Computed values

Calculations on the FeCl₆³⁻ ion in water solution (octahedral structure, 2S + 1 = 6) with B3LYP-D4/C-PCM with no outer waters yield a d(Fe–Cl) of 2.461 angstrom.